Q: What does PBEsol+DMFT at 600 K with a fixed double counting, paramagnetic give for the manganese oxide Mn2O3 [R-3, rhombohedral] (double counting: fixed, kelvin: 600)?
A: The E_g (DMFT, paramagnetic) is 0.0 eV, the maximum persistent local magnetic moment along one axis in the paramagnetic state (DMFT) is 3.9 Bohr magnetons and the largest instantaneous local magnetic moment along one axis from DMFT is 4.05 Bohr magnetons.
When Mn2O3 (ζ, perovskite, P-1) is measured, the band gap is 0.45 eV (direct).

Q: What does PBEsol+DMFT at 600 K with a fixed double counting, paramagnetic give for the titanium iron cobalt silicide TiFeCoSi [P4/nmm, tetragonal] (double counting: fixed, kelvin: 600)?
A: The E_g (DMFT, paramagnetic) is 0.0 eV, the mass enhancement m*/m from DFT+DMFT is 1.7, the DMFT electronic specific heat coefficient per formula unit is 14.7 mJ/(mol K²), the maximum persistent local magnetic moment along one axis in the paramagnetic state (DMFT) is 0.4 Bohr magnetons and the largest instantaneous local magnetic moment along one axis from DMFT is 1.65 Bohr magnetons.

Task: estimate the PBEsol+DMFT at 600 K with a fixed double counting, paramagnetic result for the nickel vanadium selenide NiV2Se4 [C2/m, monoclinic] (double counting: fixed, kelvin: 600).
Answer: E_g (DMFT, paramagnetic) 0.0 eV, mass enhancement m*/m from DFT+DMFT 2.8, DMFT electronic specific heat coefficient per formula unit 53.3 mJ/(mol K²), maximum persistent local magnetic moment along one axis in the paramagnetic state (DMFT) 1.5 Bohr magnetons and largest instantaneous local magnetic moment along one axis from DMFT 2.29 Bohr magnetons

Task: estimate the PBEsol+DMFT at 600 K with a fixed double counting, paramagnetic result for the lanthanum manganese silicide LaMnSi3 [I4mm, tetragonal] (double counting: fixed, kelvin: 600).
Answer: E_g (DMFT, paramagnetic) 0.0 eV, mass enhancement m*/m from DFT+DMFT 1.8, DMFT electronic specific heat coefficient per formula unit 12.9 mJ/(mol K²), local magnetic moment at long times in dynamical mean-field theory 1.0 Bohr magnetons and instantaneous local moment from dynamical mean-field theory 2.20 Bohr magnetons